Formula	Case	Theory	Remark	Net spin on all the Si atoms [electrons]	Net spin on all the Tc atoms [electrons]
c-Si	point defect Tc_Si, charge +1, spin 1, about Td symmetry	DD-PBE0 on HSE06 geometries	not fully relaxed	0.31	1.69